Calculated properties

[r2SCAN] LuBaHO2 [#123]: calculated Eg^dir = 3.17 eV
[band alignment (HSE06, as a correction to r2SCAN)] Ca3Ga3TaSi2O14 [P321], (10-10) surface, against: SiC: HSE06 conduction band offset relative to cubic SiC = 1.48 eV, Ev(cubic SiC) − Ev at the HSE06 level = 2.17 eV, lowest carrier injection barrier from cubic-phase SiC calculated with HSE06 for the lowest-energy facet = 1.48 eV